Simulation summary

interstitial H in a non-crystalline In-Ga-Zn mixed oxide (In:Ga:Zn = 3:1:1 by moles of metal), EF = E_CBM, μ = ½E(H2) / HSE06 (remark: a learned potential made the glass; not checked against measurements) / standard deviation over samples of the formation energy at the most stable site (charge +1): 0.13 eV / standard deviation over samples of the formation energy at the most stable site (charge -1, counting only the hydride at -1): 0.14 eV
Cu [Fm-3m, #225], S_Cu–S_Cu defect pair, cell with 108 lattice sites, actual separation 3.58 Å, nominal site separation 3.57 Å, 4 mutual host neighbours / r2SCAN (remark: this method missed its lab check on indium's pairs in Cu and Ag; the interaction reaches far, so further shells and periodic images may matter) / binding energy (positive if they attract): 0.146 eV
lone silver atom on a free-standing one-layer h-BN membrane with a 21.8° pentagon/heptagon tilt grain boundary of the N-N bonded type, transition-state structure for through-plane migration across the sheet / r2SCAN+rVV10 / deformation energy of the sheet: 8.28 eV
otherwise uncovered (110) surface of GaAs, reaction H2(g) + CH3* → H* + CH4(g) (exchange with a surface group; the molecule's H atom bonds to the surface group's C atom, and the rest of the molecule stays on the surface) at a surface Ga atom, co-adsorbed H on an adjacent As, slab supercell with 1.35 nm² surface area per side / transition-state theory on r2SCAN+rVV10 (remark: not checked against measurements) / log10 of the rate of crossing the barrier in s⁻¹ (from the gas at 1 Torr, per free site, 400 °C): -6.2 / log10 of the rate of crossing the barrier in s⁻¹ (from the gas at 1 Torr, per free site, 550 °C): -4.5 / log10 of the rate of crossing the barrier in s⁻¹ (from the gas at 1 Torr, per free site, 700 °C): -3.3
the reactant complex of the gas-phase abstraction Ir(EtCp)(chd) + CH3 → Ir(cyclo[C(CHCH3)CHCHCHCH])(chd) + CH4, doublet; chd: 1,3-cyclohexadiene / ωB97X-D3(BJ) / C-H distance (bond that the reaction breaks): 1.10 Å / C-H Mayer bond order (bond that the reaction breaks): 0.93 / C-H distance (bond that the reaction forms): 2.82 Å / C-H Mayer bond order (bond that the reaction forms): 0.02
individual Ru atom on free-standing graphene with a pore-6 defect (six atoms of one ring removed), its 6 edge atoms each decorated with a single H / HSE06+rVV10 on r2SCAN+rVV10 geometries (remark: the same calculation in r2SCAN+rVV10 missed its lab check; a lower state that displaces an atom of the sheet isn't counted; a site away from the opening is lower) / binding energy (at its deepest site, against the free atom, positive if bound): 1.53 eV / energy relative to an adatom on the pristine sheet (at its deepest site): -0.17 eV
amorphous multicomponent oxide with In, Ga and Zn cations in a mole ratio of 5:1:6, H atom (of a hydroxyl; nearest O at 0.998 and 1.73 Å; its O has Zn at 2.10 Å (which has 4 O), In at 2.28 Å (5 O), In at 2.36 Å (6 O)) at interstitial H (charge +1; as a hydroxyl; nearest metals Zn at 2.5 Å, In at 2.6 Å, In at 2.7 Å, In at 3.1 Å and Ga at 3.2 Å) / r2SCAN (remark: such values missed their lab check, which had only other elements; a learned potential made the glass) / quadrupole coupling C_Q of ²H: 0.201 MHz / field-gradient asymmetry η: 0.05
Ru⁺ production from gas-phase RuO⁺ by loss of atomic oxygen / ωB97M-V//ωB97X-D3(BJ) (remark: not checked against measurements; unsure, as CCSD(T) disagrees; includes a large, rough spin-orbit shift; a ground state's spin is unsure; an atom's spin-orbit lowering may be too small) / dissociation energy at 0 K: 3.20 eV
a free-standing (010) film of 5 cation layers cut from polar orthorhombic (Pca21) Hf0.5Zr0.5O2, polar axis c, Hf and Zr in alternate planes, bare / r2SCAN+rVV10 (remark: not checked against measurements) / spacing between cation layers 1 and 2 (counted from the face with the higher vacuum level): 2.686 Å / spacing between cation layers 2 and 3 (counted from the face with the higher vacuum level): 2.305 Å / spacing between cation layers 3 and 4 (counted from the face with the higher vacuum level): 2.707 Å / spacing between cation layers 4 and 5 (counted from the face with the higher vacuum level): 2.262 Å
the gas-phase reaction SiCl(CH3)3 + Si(O)(OSiH3)3 → SiCl(CH2)(CH3)2 + Si(OH)(OSiH3)3, second reactant: a molecular model of a non-bridging oxygen, which is an Si-O radical; surface modeled: silica / transition-state theory with Eckart tunneling on ωB97M-V//ωB97X-D3(BJ) (remark: not checked against measurements; overstated, as the saddle lies below the reactants) / log10 of the rate constant in cm³ molecule⁻¹ s⁻¹ (100 °C, high-pressure limit): -15.1 / log10 of the rate constant in cm³ molecule⁻¹ s⁻¹ (200 °C, high-pressure limit): -15.5 / log10 of the rate constant in cm³ molecule⁻¹ s⁻¹ (300 °C, high-pressure limit): -15.7 / log10 of the rate constant in cm³ molecule⁻¹ s⁻¹ (400 °C, high-pressure limit): -15.8
a-InGaZnO4, O atom (neighbours Zn at 1.94 Å (which has 4 O), Zn at 2.00 Å (5 O), Zn at 2.03 Å (5 O), In at 2.29 Å (6 O); 3.51 Å from the defect) at an O vacancy holding one H (charge -1; as H on metal; the missing O was bonded to 1 In, 1 Ga and 1 Zn; nearest metals Ga at 1.8 Å, Zn at 2.1 Å, In at 2.6 Å, Zn at 2.7 Å and Zn at 3.3 Å) / LAK on r2SCAN geometries (remark: such values missed their lab check; a learned potential made the glass; it may ionize in a larger cell; metals trap two of the electrons, and in HSE06 such forms are almost never as stable as charge +1; includes a lasting rearrangement of the glass) / quadrupole coupling C_Q of ¹⁷O: 2.83 MHz / field-gradient asymmetry η: 0.11
gaseous Te(OMe)⁺, triplet, cation of: methoxotellurium / PBE0-D3(BJ)//ωB97X-D3(BJ) (remark: the singlet is spin-contaminated, so the true gap is probably about twice this) / electronic energy of the singlet relative to the triplet: 0.28 eV
Ir adatom on a free-standing 1H-NbS2 monolayer containing a single top-layer S vacancy / r2SCAN+rVV10 on rev-vdW-DF2 geometries (remark: not checked against measurements; from below, a trap on the path costs more to leave; noisy, as this method makes the sheet falsely magnetic) / barrier to pass through the sheet from where it lands (from above): 2.02 eV / barrier to pass through the sheet from where it lands (from below): 1.17 eV
Ge (Fd-3m) doped with 1.56 at.% substitutional Pb (6.8×10²⁰ cm⁻³), non-SOC calculation, ordered array of neutral impurities, host at its undoped r2SCAN lattice constants, conduction band edge defined at L / LAK on r2SCAN geometries (remark: not checked against measurements) / band velocity relative to the undoped band's (corrected for the array's band folding, conduction band, at the level that one electron per dopant would reach): 1 / spectral weight kept by the unfolded band (conduction band, at the level that one electron per dopant would reach): 98 % / share of the band on Pb (conduction band, at the level that one electron per dopant would reach): 1.3 % / share of the band on the replaced atom before doping (conduction band, at the level that one electron per dopant would reach): 1.6 %
rhodium interstitial in amorphous Ni55W45, relaxation started from the biggest holes in the network, averaged over sites / r2SCAN (remark: not checked against measurements; a learned potential made the glass) / solution energy (against bulk Rh): -0.27 eV
gaseous ZrCl3(NH2), name: amidotrichlorozirconium / B2GP-PLYP-D3(BJ)//ωB97X-D3(BJ) (remark: not checked against measurements) / vertical ionization energy: 10.43 eV / adiabatic ionization energy: 9.72 eV / vertical electron affinity: 0.43 eV / adiabatic electron affinity: 0.96 eV / anion vertical detachment energy: 1.53 eV
gas-phase ion-pair formation e⁻ + GeMe3(OH) → GeMe3⁺ + OH⁻ + e⁻ / CCSD(T)//ωB97X-D3(BJ) (remark: not checked against measurements) / thermochemical threshold energy at 0 K: 9.19 eV
C6H6 on Si-terminated t-MoSi2(112), 1.24 nm² surface supercell / rev-vdW-DF2 (remark: not checked against measurements) / mean adsorption energy per adsorbate (negative if bound) (0.8 per nm²): -0.87 eV / mean adsorption energy per adsorbate (negative if bound) (1.6 per nm²): -0.75 eV
C [Fd-3m], As on C's site next to a vacancy of C, in the lowest form on its migration path / PBEsol (remark: depends on the cell's size; a rival form or path lies close; the same calculation in r2SCAN missed its lab check) / relaxation volume (charge -1, Fermi level at the valence band top): 5.0 Å³ / relaxation volume (charge -1, Fermi level at the conduction band bottom): 4.2 Å³
model native oxide of W: a-WO3, 4.1 OH nm⁻², reaction O-H* + MoCl5 → O-MoCl4* + HCl, 1.46 nm² surface unit cell / rev-vdW-DF2//r2SCAN+rVV10 (remark: r2SCAN+rVV10 missed its lab check on barriers; a lower path may exist; one patch of a glass that a learned potential made) / activation barrier (from the adsorbed state): 1.10 eV / transition-state energy (relative to the separated reactants): -0.10 eV
the reaction CH3* + O* → CH2* + OH* on Ru(10-11) / r2SCAN+rVV10//rev-vdW-DF2 (remark: not checked against measurements) / reaction energy (each species adsorbed separately): 0.27 eV
regular Si–Si bond near the Si(001)/SiO2 interface, 0.2 Å into the amorphous SiO2 from interface 2, total charge 0, reaction: Si-Si + HCl → Si-Cl + H-Si / r2SCAN + transition-state theory with a kT/h prefactor (remark: one path at one site in one model; an end point may not be fully relaxed; more than one step, with one saddle converged; not checked against measurements) / log10 of the zero-point-corrected forward rate per second (at 125 °C): -19.3 / log10 of the zero-point-corrected forward rate per second (at 400 °C): -5.9
L12 TaIr3 [Pm-3m], (111) top surface, current in that plane and perpendicular to [10-1], single crystal with fully diffuse surfaces / r2SCAN + a Boltzmann size-effect model (remark: not checked against measurements; its bulk resistivity comes from a calculation that missed its lab check) / square-wire resistivity at 295 K (5 nm wide): 34.0 μΩ cm / square-wire resistivity at 295 K (10 nm wide): 21.2 μΩ cm / square-wire resistivity at 295 K (20 nm wide): 14.6 μΩ cm
bare Mo(110) surface, Cl atom (bonded to Mo, and to 3 Mo of the surface) of intact adsorbed MoO2Cl2, surface coverage 0.89 nm⁻² / r2SCAN+rVV10 (remark: partly dissociated, with a bond stretched by over 18%; at best metastable, as a reacted form is lower) / bond length Cl-Mo: 2.85 Å / shortest bond length Cl-Mo (to the surface): 2.58 Å / longest bond length Cl-Mo (to the surface): 2.61 Å / height above the adsorbate-free surface's top heavy atom: 2.0 Å